Computed values

| crystal | system | method | remark | result |
|---|---|---|---|---|
| Si(001)-(2×1) with all other surface sites capped by H | reaction SiHCl3(g) → SiHCl2* + Cl* (dissociative adsorption; SiHCl2 goes to the P atom and Cl to the Si atom) at the two atoms of one dimer (bare Si and bare P), 2.36 nm² cell | r²SCAN+rVV10 | the saddle covers only part of the step | zero-point correction to Ea from the adsorbed state 0.00 eV; zero-point vibrational energy (ZPVE) correction to the TS energy, relative to the separated reactants 0.01 eV |
| bare C54-TiSi2(001) | surface Ti atom (bonded to H and 8 Si; level with the adsorbate-free surface's top heavy atom) beside reacted HBr (split into Br (on Ti) and H (on Si and Ti)), coverage 0.64 per nm² | r²SCAN ΔSCF on r²SCAN+rVV10 geometries | its lab check passed, but had no case like this; the thin slab distorts; the surface is metastable, as it has a lower form; other products may be lower | Ti 2p3/2 core-level shift with respect to the substrate line 0.51 eV; initial-state term of ΔEB(Ti 2p3/2) relative to the substrate line 0.81 eV; core-hole screening contribution to the Ti 2p3/2 BE shift relative to the substrate signal -0.30 eV |
| AlN (wurtzite), Sr content 12.5% and Ti content 12.5% of cation sites | stress-free, one quasi-random Al36Sr6Ti6N48 cell, single domain | GGA-PBEsol | the same calculation in r2SCAN+rVV10 missed its lab check | piezoelectric coefficient d33 8.0 pm/V; piezoelectric coefficient d31 -3.3 pm/V; piezoelectric coefficient d15 -4.5 pm/V; effective piezoelectric coefficient d33,f of a clamped film along c 5.31 pm/V |
| the gas-phase dissociative electron attachment e⁻ + Ta(NtBu)H3 → TaH3⁻ + NtBu | - | r²SCAN-D4//ωB97X-D3(BJ) | not checked against measurements | 0 K thermochemical threshold energy 5.52 eV |